Computed values

Crystal, Case, Method, Remark, Result
V_O in TiN(001)/a-HfO2/TiN(001) with 5.2 additional O/nm², "4.2 Å from the electrode's outer plane at interface 1, in the amorphous HfO2, at a site bonded to 4 Hf, 8.6×10¹³ per cm²", r²SCAN, one site in one model, ΔN_Bader of the electrode due to the defect (positive for electrons gained) 0.72; closest Hf-Hf approach across the vacancy 3.36 angstrom
interstitial O in a stack of orthorhombic Hf0.5Zr0.5O2 between TiN(111) electrodes, "6.7 Å from the electrode's outer plane at interface 1, in the orthorhombic Hf0.5Zr0.5O2, 6.3×10¹³ per cm²", r²SCAN, one site in one model; the defect moves or rebonds away from this site, "ΔN_Bader of the electrode due to the defect (positive for electrons gained) -0.56; Bader charge of the O atom -1.35 e; d(O–Zr), shortest bond of the O atom 2.05 angstrom"
interstitial N in a stack of amorphous HfO2 and amorphous SiO2 between TiN(001) electrodes with 1.7 more O per nm², "2.1 Å from the electrode's outer plane at interface 1 (with the amorphous HfO2), 8.6×10¹³ per cm²", PBEsol, one site in one model; the defect moves or rebonds away from this site, ΔN_Bader of the electrode due to the defect (positive for electrons gained) -1.20; Bader charge of the N atom -1.54 e
O_i in the Mo(110)/a-Al2O3/Mo(110) stack with 6.2 excess O per nm², "3.5 Å from the electrode's outer plane at interface 1, in the amorphous Al2O3, 8.9×10¹³ per cm²", LAK, one site in one model; the defect moves or rebonds away from this site, ΔN_Bader of the electrode due to the defect (positive for electrons gained) -1.03; Bader charge of the O atom -1.72 e
interstitial H in an W(110)-electroded amorphous HfO2 stack with an areal O excess of 6.2 nm⁻², "1.2 Å from the electrode's outer plane at interface 1, 8.8×10¹³ per cm²", LAK, one site in one model, ΔN_Bader of the electrode due to the defect (positive for electrons gained) -0.37; Bader charge of the H atom -0.47 e
O interstitial in a TaN(001)/amorphous HfO2/TaN(001) stack, "1.9 Å from the electrode's outer plane at interface 2, 8.0×10¹³ per cm²", LAK, one site in one model, ΔN_Bader of the electrode due to the defect (positive for electrons gained) -1.14; Bader charge of the O atom -1.35 e
interstitial O in a stack of orthorhombic Hf0.5Zr0.5O2 between W(001) electrodes with 6.0 more O per nm², "1.9 Å from the electrode's outer plane at interface 1, 7.5×10¹³ per cm²", LAK, one site in one model; the defect moves or rebonds away from this site, ΔN_Bader of the electrode due to the defect (positive for electrons gained) -1.05; Bader charge of the O atom -1.30 e
O vacancy in a TiN(001)/amorphous ZrO2/TiN(001) stack, "2.3 Å from the electrode's outer plane at interface 2, at a site bonded to 1 Ti + 3 Zr, 8.6×10¹³ per cm²", r²SCAN, one site in one model; the defect moves or rebonds away from this site, ΔN_Bader of the electrode due to the defect (positive for electrons gained) 1.58; min. Ti-Zr dist. across vacancy 3.18 angstrom
Y on the Hf site of an amorphous HfO2 film stacked between Ru(0001) electrodes, "2.7 Å from the electrode's outer plane at interface 1, at a site bonded to 5 O + 3 Ru, 10.5×10¹³ per cm²", PBEsol, one site in one model, ΔN_Bader of the electrode due to the defect (positive for electrons gained) -0.29; Bader charge of the Y atom 2.08 e
"N-on-O substitution in a metal-insulator-metal stack (monoclinic HfO2(010), Mo(110) electrodes, 5.6 added O/nm²)", "1.7 Å from the electrode's outer plane at interface 1, at a site bonded to 2 Hf + 1 Mo, 9.4×10¹³ per cm²", HSE06, one site in one model, ΔN_Bader of the electrode due to the defect (positive for electrons gained) -0.30; Bader charge of the N atom -1.55 e
an O vacancy in a stack of amorphous Al2O3 between TiN(001) electrodes, "3.5 Å from the electrode's outer plane at interface 2, in the amorphous Al2O3, at a site bonded to 3 Al, 8.6×10¹³ per cm²", r²SCAN, one site in one model; unstable Bader basins, ΔN_Bader of the electrode due to the defect (positive for electrons gained) 0.00
C on O's site in a stack of monoclinic HfO2(001) between Ti3AlC(001) electrodes, "1.5 Å from the electrode's outer plane at interface 1, at a site bonded to 2 Hf + 1 Ti, 7.5×10¹³ per cm²", HSE06, one site in one model; the defect moves or rebonds away from this site; run without spin, ΔN_Bader of the electrode due to the defect (positive for electrons gained) -1.21; Bader charge of the C atom -2.33 e
interstitial N in an Ru(0001)-electroded amorphous SiO2 stack with an areal O excess of 1.1 nm⁻², "1.0 Å from the electrode's outer plane at interface 1, 10.5×10¹³ per cm²", PBEsol, one site in one model, ΔN_Bader of the electrode due to the defect (positive for electrons gained) -0.84; Bader charge of the N atom -0.87 e
O_i in the Mo(110)/a-SiO2/Mo(110) stack with 1.8 excess O per nm², "1.2 Å from the electrode's outer plane at interface 1, 8.9×10¹³ per cm²", LAK, one site in one model, ΔN_Bader of the electrode due to the defect (positive for electrons gained) -1.07; Bader charge of the O atom -1.14 e
O_i in an Pt(111)/a-HfO2/Pt(111) stack, "1.7 Å from the electrode's outer plane at interface 1, 9.9×10¹³ per cm²", PBEsol, one site in one model; the defect moves or rebonds away from this site, ΔN_Bader of the electrode due to the defect (positive for electrons gained) -0.85; Bader charge of the O atom -1.13 e
interstitial N in an W(110)-electroded amorphous SiO2 stack with an areal O excess of 1.8 nm⁻², "1.3 Å from the electrode's outer plane at interface 1, 8.8×10¹³ per cm²", PBEsol, one site in one model, ΔN_Bader of the electrode due to the defect (positive for electrons gained) -0.51; Bader charge of the N atom -1.67 e
V_O in TaN(001)/a-SiO2/TaN(001) with 4.0 additional O/nm², "2.0 Å from the electrode's outer plane at interface 2, at a site bonded to 1 Si + 1 Ta, 8.0×10¹³ per cm²", r²SCAN, one site in one model, ΔN_Bader of the electrode due to the defect (positive for electrons gained) 0.27; min. Si-Ta dist. across vacancy 2.84 angstrom
O_i in an Pt(111)/a-Al2O3/Pt(111) stack, "1.5 Å from the electrode's outer plane at interface 2, 9.9×10¹³ per cm²", HSE06, one site in one model; run without spin, ΔN_Bader of the electrode due to the defect (positive for electrons gained) -1.05; Bader charge of the O atom -1.17 e
Si on Al's site in a stack of amorphous Al2O3 between W(110) electrodes with 6.2 more O per nm², "3.1 Å from the electrode's outer plane at interface 1, in the amorphous Al2O3, at a site bonded to 4 O, 8.8×10¹³ per cm²", LAK, one site in one model; unstable Bader basins, ΔN_Bader of the electrode due to the defect (positive for electrons gained) 0.51; Bader charge of the Si atom 3.36 e